Calculated properties

zinc-blende GeSi (space group F-43m), Nb on Si's site, ordered model, charge -1, 2 unpaired electrons, no free-carrier scattering; r2SCAN + T-matrix and Boltzmann transport (remark: this method missed its lab check on dopants that give free carriers; leaves out scattering by the defect's spin or reorientation; the real, disordered material conducts heat much less well); lattice thermal conductivity at 300 K (1e17 defects/cm³) 127 W/(m K); lattice thermal conductivity at 300 K (1e18 defects/cm³) 119 W/(m K); lattice thermal conductivity at 300 K (1e19 defects/cm³) 87.2 W/(m K); lattice thermal conductivity at 300 K (1e20 defects/cm³) 42.1 W/(m K); lattice thermal conductivity at 300 K (1e21 defects/cm³) 15.4 W/(m K)
HfN (space group Fm-3m), randomly placed C atoms on N sites, 2.9 per 100 lattice sites, or 6% of the N sites; PBEsol; typical distance from C to the nearest C 4.78 Å; typical distance from C to the nearest N 3.18 Å; typical distance from C to the nearest Hf 2.23 Å; typical distance from N to the nearest N 3.16 Å; typical distance from N to the nearest Hf 2.24 Å; typical distance from Hf to the nearest Hf 3.16 Å
AlCu (space group C2/m), tungsten-on-copper substitution (W_Cu), 4i Wyckoff site of Cu, closest atom Al at a distance of 2.38 Å, unit cell with β = 125°; r2SCAN (remark: not checked against measurements); formation energy relative to that of W's most stable site (extreme Cu-rich limit, where a native defect costs no energy) 0.28 eV; formation energy relative to that of W's most stable site (extreme Al-rich limit, where a native defect costs no energy) 0.28 eV; formation energy relative to that of W's most stable site (chemical potentials midway between their two extremes) 0.28 eV
step in which adsorbed Ti(NH2)F2 and adsorbed H react to give adsorbed Ti(NH2)F and adsorbed HF on N/Ti-terminated TiN(100); rev-vdW-DF2 (remark: this method missed its lab check; freeing the products takes more than this barrier; a reactant or product has no intact minimum); activation barrier from the separately adsorbed reactants 1.59 eV